compound	system	method	remark	net Mo deposition per ALD cycle at 300 °C [atoms/nm²]	net Mo deposition per ALD cycle at 400 °C [atoms/nm²]
two-step (AB) thermal ALD of Mo on single-crystal Mo(110), A = Mo(C6H6)(CO)3, B = CH3CH2OH	doses: 10 Pa for 2 s then 100 Pa for 10 s, with 5 s purges	a mean-field microkinetic model on optB88-vdW//rev-vdW-DF2 (worse than guessing on published processes)	this model missed its lab check; the model has no sink for the precursor's carbon, so any that stays limits growth; no growth of Mo, with solid C favoured; that may be false, as this functional puts deposition too far uphill; the precursor alone deposits more if its residues can form a compound	0.00	0.00